Er2GdY3Al18 [R3m]
functional: PBE+U
E_form: -0.43 eV/atom